First-principles data

CoSi [P213], free-standing 1.75 nm thick (100) film, 32 atomic layers, both faces Co/Si-terminated and cut 0.87 Å above the next Co/Si layer, with 5.2 O atoms/nm² adsorbed in an ordered layer on the top face, 300 K, current along the less conductive in-plane <100> axis
functional: RPBE on rescaled r²SCAN geometries
remark: not checked against measurements; for the clean film: functionals differ widely on its moments
ballistic conductance ratio G/G_clean (same crystallographic direction): 0.970

Ru(dmbd)(CO)3 adsorbed on Al-terminated RuAl(100) precovered with 6.2 CH3 per nm², 1.61 nm² cell, dmbd: 2,3-dimethylbutadiene
functional: r²SCAN+rVV10//rev-vdW-DF2
remark: the same calculation in rev-vdW-DF2 missed its lab check on clean surfaces; it binds differently on the clean surface
adsorption energy relative to that on the clean surface (positive = destabilized): 0.39 eV

palladium silicide [P-62m, #189], solute Ag atoms, element-rich limits at μ_i = μ_i(pure element) or where a vacancy formation energy reaches zero, other compounds neglected
functional: PBEsol on r²SCAN geometries
remark: the same calculation in r2SCAN missed its lab check
activation energy for Pd-vacancy-mediated diffusion at equilibrium under Pd-rich conditions, referenced to the most stable site: 4.09 eV
Q (V_Pd mechanism, equilibrium, Si-rich, from the most stable site): 2.00 eV

bilayer of MoSiGeN4 (N-Si-N-Mo-N-Ge-N from the bottom) in AbBcBbA CaAbAaC stacking, stacking listed bottom to top, anions in uppercase
functional: rev-vdW-DF2
remark: not checked against measurements
valence band edge E_v relative to the vacuum above the top surface: -5.947 eV
conduction band edge E_c relative to the vacuum level on the upper side: -5.262 eV

zirconium disilicide [Cmcm, #63], freestanding 4.71 nm thick membrane with (010) surface orientation, made, atomic layers: 31, termination: Si on Zr (both faces), unrelaxed first interlayer spacing: 2.14 Å, temperature: 300 K, current direction: [100]
functional: RPBE on rescaled r²SCAN geometries
remark: not checked against measurements
ballistic electrical conductance per unit width with a rigid -0.2 eV shift of the Fermi level: 19.0 G₀/nm
ballistic electrical conductance per unit width with a rigid -0.1 eV shift of the Fermi level: 19.2 G₀/nm
ballistic electrical conductance per unit width with a rigid +0.1 eV shift of the Fermi level: 22.0 G₀/nm
ballistic electrical conductance per unit width with a rigid +0.2 eV shift of the Fermi level: 25.1 G₀/nm

amorphous oxide with a metal composition of In:Ga:Zn = 1:2:1, O atom (of a hydroxyl; neighbours Ga at 1.88 Å (which has 4 O), In at 2.21 Å (6 O); H at 1.000 Å; 1.0 Å from the defect) at interstitial H (charge +1; as a hydroxyl; nearest metals Ga at 2.3 Å, In at 2.6 Å, Ga at 2.8 Å, Ga at 2.8 Å and Ga at 2.9 Å)
functional: LAK with a full core hole on r²SCAN geometries
remark: such values missed their lab check; a learned potential made the glass
O K-edge XAS onset shift vs. the same atom in the defect-free structure: 2.16 eV
E_centroid(with defect) − E_centroid(without defect) for the same atom's O K-edge absorption: 1.28 eV

CuCl(110), reaction Cu* + Cl* + 2 NMe3(g) → Cu vacancy + CuCl(NMe3)2(g) at a top Cu atom (originally bonded to 3 Cl), 1.60 nm² cell
functional: r²SCAN+rVV10
remark: not checked against measurements; the whole slab distorted, so it may not be the real surface
net reaction energy per atom removed: 0.46 eV

an O vacancy in amorphous In-Zn oxide (In:Zn = 1:3), 153-atom sample no. 1
functional: HISS + transition-state theory with r²SCAN prefactors
remark: a learned potential made the glass; not checked against measurements; corrected for the glass's own relaxation
effective activation energy of defect diffusion, charge state +2, 100 to 400 °C: 1.62 eV
log₁₀(D₀ / cm² s⁻¹) for charge state +2, 100–400 °C: -1.1

amorphous In-Zn oxide (In:Zn = 1:1), O atom (neighbours Zn at 1.88 Å (which has 4 O), In at 2.01 Å (4 O), In at 2.15 Å (6 O); 2.73 Å from the defect) at an O vacancy holding two H (charge 0; as two H on metals; the missing O was bonded to 3 In and 1 Zn; nearest metals Zn at 1.9 Å, In at 2.1 Å, In at 2.2 Å, In at 2.8 Å and In at 3.0 Å)
functional: HSE06 ΔSCF on r²SCAN geometries
remark: not checked against measurements; a learned potential made the glass
O 1s chemical shift in binding energy, referenced to the average of all O sites in the defect-free film: -0.02 eV

an O vacancy near the interface of amorphous La2O3 on amorphous HfO2, 0.4 Å into the amorphous HfO2 from interface 2, at a site bonded to 3 Hf + 1 La
functional: HISS
remark: one site in one model; the glass itself may hold the carrier; not converged with the cell's size; the same calculation in HSE06 missed its lab check
(-1/-2) charge transition level above the a-La2O3 VBM: 4.93 eV

rutile germanium dioxide, germanium-site nickel (Ni_Ge), charge -2, spin 1, about D2h symmetry, nucleus: O with 3 Ge at 1.86 to 1.90 Å, 4.38 Å from the atom with the most spin, mean of 2 alike
functional: DD-PBE0 on HSE06 geometries
isotropic hyperfine parameter a for ¹⁷O: -4.29 MHz
uniaxial hyperfine constant b of the oxygen-17 nucleus (A∥ = a + 2b): -0.35 MHz
eQV_zz/h at the ¹⁷O nucleus: 7.69 MHz
Voronoi atomic spin population ρ: 0.003 electrons

vapor-phase ligand metathesis of SiH(OCH3)3 with AlH3 giving SiH2(OCH3)2 and AlH2(CH3O)
functional: ωB97X-D3(BJ)
reaction entropy change ΔS at 298 K and a pressure of 1 bar: 18.4 J/(mol K)
zero-point energy correction to the reaction enthalpy: 5.8 kJ mol⁻¹

hydroxylated bixbyite In2O3(111) surface with a bridging OH density of 3.4 nm⁻², reaction O-H* + O-InMe(dmp)* → (O)2In(dmp)* + CH4 (later ligand exchange; following O-H* + InMe2(dmp) → O-InMe(dmp)* + CH4; the grafted In is bonded to one O and one OH of the surface; dmp = 3-dimethylaminopropyl), in-plane supercell area 1.78 nm²
functional: rev-vdW-DF2//r²SCAN+rVV10
remark: not checked against measurements
ΔE_r at the best site identified, products at infinite separation: 0.21 eV

rhombohedral molybdenum disulfide, boron interstitial defect (B_i)
functional: r²SCAN+rVV10 with HSE06 band edges
remark: a lower state may be missing; a charge may not be stable
transition level ε(1-/2-) measured from the VBM: 1.27 eV
transition level ε(1-/2-) measured down from the CBM: 0.16 eV

wurtzite GaN [P63mc], Mn on Ga's site next to Si on Ga's site, charge +1, spin 2, about Cs symmetry, nucleus: Ga with 4 N at 1.93 to 2.01 Å, 3.13 Å from the atom with the most spin, mean of 2 alike
functional: PBEsol on HSE06 geometries
remark: the isotropic part lacks core polarization
A_iso(⁶⁹Ga): 14.9 MHz
b(⁶⁹Ga) (axial hf term, A∥ = a + 2b): 0.83 MHz

bare (010)-oriented β-Ga2O3 surface, surface Ga atom (bonded to 3 O, and to F of the adsorbate; 0.1 Å below the adsorbate-free surface's top heavy atom; Ga-O 1.76 to 1.87 Å, Ga-adsorbate F 1.97 Å) beside reacted HF (split into F (on Ga) and H (on O)), coverage = 0.73/nm2
functional: r²SCAN ΔSCF on r²SCAN+rVV10 geometries
remark: its lab check passed, but had no case like this; the surface is metastable, as it has a lower form; other products may be lower
E_B(Ga 2p3/2) − E_B(substrate Ga 2p3/2): 0.27 eV
initial-state Ga 2p3/2 chemical shift referenced to the substrate signal: 0.07 eV
final-state relaxation term in BE(Ga 2p3/2) − BE(substrate Ga 2p3/2): 0.20 eV